First-principles data

DD-r2SCANH with spin-orbit coupling run on zinc-blende GeSi (space group F-43m) finished: calculated bandgap energy = 1.03 eV; vs measured: Si0.5Ge0.5 (alloy, amorphous): optical gap 1.45 eV (film, hydrogenated a-Si,Ge:H, about 50 at.% Ge, glow discharge, Tauc plot)
r2SCAN run on ZnCo2Si (space group #225) finished: calculated bandgap energy = 0.00 eV
DD-r2SCANH with spin-orbit coupling run on phenakite-type lithium selenate finished: calculated bandgap energy = 9.03 eV
HSE06 run on Ga2CaAs2 (space group #10) finished: calculated bandgap energy = 1.04 eV
r2SCAN run on HfZr4O (space group C2/c) finished: calculated bandgap energy = 0.00 eV
r2SCANh run on Ca2SnO4 (space group Pbam) finished: calculated bandgap energy = 4.42 eV; vs measured: band gap 5.05 eV
HSE06 run on HfSeS (space group #156) finished: calculated bandgap energy = 1.43 eV
an optimally tuned hybrid with spin-orbit coupling run on SnAg2TeS2 (space group #36) finished: calculated bandgap energy = 1.33 eV
HSE06 run on Pb2Ag3Cl7 (space group #8) finished: calculated bandgap energy = 3.68 eV
HSE06 run on AlEr2S (space group #63) (remark: 4f levels left out) finished: calculated bandgap energy = 0.00 eV
r2SCAN+U run on monoclinic zinc tungstate finished: calculated bandgap energy = 3.42 eV
r2SCAN run on Hf4N3 (space group #166) finished: calculated bandgap energy = 0.00 eV
HSE06 run on Ru2Sn3 (space group Pbcn) finished: calculated bandgap energy = 0.16 eV
r2SCAN run on TlTh2 (space group #140) finished: calculated bandgap energy = 0.00 eV
HSE06 run on ordered Sc0.25Al0.75N (space group #8) finished: calculated bandgap energy = 5.04 eV
HSE06 run on Mo2Bi3AsO12 (space group #1) finished: calculated bandgap energy = 3.24 eV